Simulation summary

According to r²SCAN+rVV10, a surface Ru atom (bonded to 9 Ru, and to O of the adsorbate; level with the adsorbate-free surface's top heavy atom) beside intact adsorbed iPrOH on bare Ru(0001) slab (adsorbed at a surface density of 0.99 × 10¹⁴ per cm²) has a shortest Ru-Ru bond distance of 2.60 Å, a d_max(Ru–Ru) of 2.73 Å and a surface–adsorbate Ru–O bond length of 2.24 Å.